Rb₄SrBr₆ (R3̄c)
functional: r²SCAN+rVV10 shifted to the HSE06 gap
refractive index at 589 nm (E ⊥ c): 1.68
refractive index along the c axis at 589 nm: 1.69

K₂LaBiS₄ (P2/m)
functional: r²SCAN+rVV10 shifted to the HSE06 gap
refractive index (589 nm, nearly ⊥ ab plane): 2.44
n(589 nm) at 3° from the a axis: 2.67
n_b(589 nm): 2.72

C₁₈H₂₈Cl₂F₁₀P₂Pd (P1̄)
functional: r²SCAN+rVV10 shifted to the HSE06 gap
refractive index at 589 nm in a direction 21° from the b axis: 1.63
index of refraction at 589 nm for light polarized 34° from the c-axis: 1.70
refractive index at 589 nm normal to the bc plane: 1.72

Ba3ScMo2O9 (Cm)
functional: r²SCAN+U shifted to the HSE06 gap
n_b(589 nm): 1.15
index of refraction at 589 nm for light polarized 35° from the c-axis: 1.55
n(589 nm) at 35° from the a axis: 1.91

Ce₂SiO₄Te (Pbcm)
functional: r²SCAN+U shifted to the HSE06 gap
refractive index at 589 nm for light polarized along a: 2.38
n_b(589 nm): 2.35
refractive index along the c axis at 589 nm: 2.32

BiAu₅S₄ (P1̄)
functional: r²SCAN shifted to the HSE06 gap
index of refraction at 589 nm for light polarized 24° from the c-axis: 3.53
n(589 nm) at 34° from the a axis: 3.70
refractive index at 589 nm in a direction 34° from the b axis: 4.02

C₇H₈BrNO₂ (P2₁/c)
functional: r²SCAN+rVV10 shifted to the HSE06 gap
n_b(589 nm): 1.72
n(589 nm) at 27° from the a axis: 1.79
index of refraction at 589 nm for light polarized 20° from the c-axis: 1.93

TlSrFe₂Br₈ (P1)
functional: r²SCAN+U+rVV10 shifted to the HSE06 gap
n(589 nm) at 24° from the a axis: 2.01
refractive index at 589 nm in a direction 51° from the b axis: 2.03
index of refraction at 589 nm for light polarized perpendicular to the ab-plane: 2.13

Na₂CaZrSe₄ (P2/m)
functional: r²SCAN+rVV10 shifted to the HSE06 gap
index of refraction at 589 nm for light polarized 42° from the c-axis: 2.61
n_b(589 nm): 2.87
n(589 nm) at 24° from the a axis: 2.98

Tl₂NpI₂Cl₄ (C2/m)
functional: r²SCAN+rVV10 shifted to the HSE06 gap
n_b(589 nm): 2.12
n(589 nm) at 18° from the a axis: 2.15
index of refraction at 589 nm for light polarized 48° from the c-axis: 2.17

Ba₂Ru₃O₉(OH) (P2₁2₁2₁)
functional: r²SCAN shifted to the HSE06 gap
refractive index at 589 nm for light polarized along a: 4.08
n_b(589 nm): 4.05
refractive index along the c axis at 589 nm: 2.77

C₁₇H₁₅FO₃S (P1̄)
functional: r²SCAN+rVV10 shifted to the HSE06 gap
n(589 nm) at 32° from the a axis: 1.68
refractive index at 589 nm in a direction 42° from the b axis: 1.81
index of refraction at 589 nm for light polarized 24° from the c-axis: 1.97

Ba₂SnTe₃ (C2/c)
functional: r²SCAN+rVV10 shifted to the HSE06 gap
refractive index at 589 nm normal to the bc plane: 3.20
refractive index along the c axis at 589 nm: 3.30
n_b(589 nm): 3.42

Ba₄AsH₅ (C2/m)
functional: r²SCAN+rVV10 shifted to the HSE06 gap
index of refraction at 589 nm for light polarized 28° from the c-axis: 2.49
n_b(589 nm): 2.61
n(589 nm) at 42° from the a axis: 2.66

CsYBeSe3 (Cmcm)
functional: r²SCAN+rVV10 shifted to the HSE06 gap
refractive index at 589 nm for light polarized along a: 2.40
n_b(589 nm): 2.26
refractive index along the c axis at 589 nm: 2.39

CaCdUF₈ (I4̄m2)
functional: r²SCAN+U shifted to the HSE06 gap
refractive index at 589 nm (E ⊥ c): 1.55
refractive index along the c axis at 589 nm: 1.53